## the aqueous conversion of [In(C3H7NO2)(OH)(H2O)4]²⁺ (octahedral, singlet, ligand bound by 1 carboxyl O, protonated at amine N) to [In(C3H6NO2)(H2O)4]²⁺ (octahedral, singlet, ligand bound by 1 amine N and 1 carboxyl O), balanced by liquid water; ligand, in any protonation state: β-alaninate
LC-ωPBE-D3(BJ)/SMD//B3LYP-D4 with no outer waters results
remark: not checked against measurements
standard Gibbs energy difference (products − reactants) at 25 °C: -8.5 kJ mol⁻¹

## the aqueous conversion of [Mn(C3H4N2)(H2O)5]²⁺ (octahedral, sextet, ligand bound by 1 ring N, protonated at ring N) to [Mn(C3H4N2)(H2O)6]²⁺ (pentagonal bipyramidal, sextet, ligand bound by 1 ring N, protonated at ring N), balanced by liquid water; ligand, in any protonation state: pyrazole
ωB97M-V/SMD//B3LYP-D4 with no outer waters results
remark: not checked against measurements
standard Gibbs energy difference (products − reactants) at 25 °C: 23.8 kJ mol⁻¹

## aqueous conversion of [TiF(OH)4]⁻ (trigonal bipyramidal, singlet) to [TiOF(OH)2]⁻ (tetrahedral, singlet), liquid water as the balancing species
ωB97M-V/SMD//B3LYP-D4 with no outer waters results
remark: not checked against measurements
standard Gibbs energy difference (products − reactants) at 25 °C: -11.7 kJ mol⁻¹

## aqueous conversion of [Ga(C2H8N2)(OH)(H2O)3]²⁺ (octahedral, singlet, ligand bound by 2 amine N) to [Ga(C2H8N2)(OH)(H2O)2]²⁺ (trigonal bipyramidal, singlet, ligand bound by 2 amine N), balanced by liquid water; ligand, in any protonation state: ethylenediamine
r2SCAN-D4/SMD//B3LYP-D4 with no outer waters results
remark: not checked against measurements
standard Gibbs energy difference (products − reactants) at 25 °C: 16.4 kJ mol⁻¹